With HSE06 ΔSCF on r2SCAN+rVV10 geometries, we obtain for a surface Sn atom (bonded to 5 O, and to Cl of the adsorbate; 1.3 Å below the adsorbate-free surface's top heavy atom) beside reacted SiMe3Cl (split into C3H9Si (on O) and Cl (on Sn)) on bare rutile SnO2(110) (coverage 0.78 per nm²) (remark: its lab check passed, but had no case like this; its calibration, in a metal, may not carry over; other products may be lower; less sure, as electrons probably drifted into a level that the hole pulls down) an EB(Sn 3d5/2) (adsorbate-free surface E_vac = 0, calibrated to one experimental line) of 493.41 eV.

Calculations on a Sn atom (in C4H13N2OSn; bonded to 2 N and O, and to 3 O of the surface) of the adsorbed product of the step O-Sn(NMe2)3* + H2O → O-Sn(NMe2)2(OH)* + HNMe2 (earlier: Sn(NMe2)4 binds at O-H and loses NMe2 as HNMe2) on hydroxylated β-Ga2O3(010) surface with 5.8 terminal and 5.8 bridging OH groups per nm² (surface coverage 0.73 nm⁻²) with r2SCAN ΔSCF on r2SCAN+rVV10 geometries (remark: its lab check passed, but had no case like this; its calibration, in a metal, may not carry over; the product may have lower forms) yield an EB(Sn 3d5/2) (adsorbate-free surface E_vac = 0, calibrated to one experimental line) of 491.68 eV.

Calculations on a Sn atom (bonded to 4 N) of intact adsorbed Sn(NMe2)4 on Si(100)-(2×1) with the dangling bond of every dimer atom saturated by one F (surface coverage 0.85 nm⁻²) with PBEsol ΔSCF on r2SCAN+rVV10 geometries (remark: its lab check passed, but had no case like this; its calibration, in a metal, may not carry over; at best metastable, as a reacted form is lower; less sure, as electrons probably drifted into a level that the hole pulls down) yield an EB(Sn 3d5/2) (adsorbate-free surface E_vac = 0, calibrated to one experimental line) of 492.59 eV.

With r2SCAN ΔSCF on r2SCAN+rVV10 geometries, we obtain for a Sn atom (bonded to 3 Cl, and to 2 O of the surface) of intact adsorbed SnCl4 on bare α-Al2O3(0001) (coverage 0.73 per nm²) (remark: its lab check passed, but had no case like this; partly dissociated, with a bond stretched by over 18%; its calibration, in a metal, may not carry over; at best metastable, as a reacted form is lower; less sure, as electrons probably drifted into a level that the hole pulls down) an EB(Sn 3d5/2) (adsorbate-free surface E_vac = 0, calibrated to one experimental line) of 492.73 eV.